First-principles data

With r²SCAN, we obtain for Ru2Ir2Si3P [P21/c, no. 14] a G of 119 GPa and a Young's modulus of 307 GPa.

Calculations on Ca5O4Te [P21/m, no. 11] with r²SCAN yield a G of 26 GPa and a Young's modulus of 69 GPa.

Calculations on sodium cobalt oxide (NaCo3O6) [Cmcm, no. 63] with r²SCAN yield a G of 40 GPa and a Young's modulus of 103 GPa.

With r²SCAN, we obtain for yttrium silver oxide (YAgO2) [P63/mmc, no. 194] a G of 31 GPa and a Young's modulus of 84 GPa.

Calculations on barium iridium oxide (Ba2IrO4) [C2/c, no. 15] with r²SCAN yield a G of 31 GPa and a Young's modulus of 83 GPa.

With r²SCAN, we obtain for the Li-Mg-Pd compound Li2MgPd2 [P-3m1, no. 164] a G of 16 GPa and a Young's modulus of 44 GPa.

With r²SCAN, we obtain for sodium nickel silicide (NaNi2Si2) [I4/mmm, no. 139] a G of 38.6 GPa and a Young's modulus of 103 GPa.

Calculations on inverse spinel nickel gallium oxide [Imma, no. 74] with r2SCAN+U+rVV10 yield a G of 67 GPa and a Young's modulus of 181 GPa.

Calculations on vanadium(III) nitride (VN) [P63/mmc, no. 194] with r²SCAN yield a G of 231 GPa and a Young's modulus of 567 GPa. Experimentally, VN (Fm-3m) has a shear modulus of 159 GPa (isotropic average). Experimentally, VN (NaCl type, Fm-3m) has a Young's modulus of 357 GPa.

With r2SCAN+rVV10, we obtain for beta-GaS [P63/mmc] a G of 23 GPa and a Young's modulus of 56 GPa.

With r2SCAN+rVV10, we obtain for MgAl2SiN4 [P21, no. 4] a G of 119 GPa and a Young's modulus of 299 GPa.

With r²SCAN, we obtain for dialuminum tritelluride (Al2Te3) [Cmc21, no. 36] a G of 17 GPa and a Young's modulus of 42 GPa.